{"compound": "gaseous GaCl3(NCMe)⁺", "system": "doublet, cation of: (acetonitrile)trichlorogallium", "method": "ωB97X-D3(BJ)", "maximum Cl–Ga–N valence angle [degrees]": 111}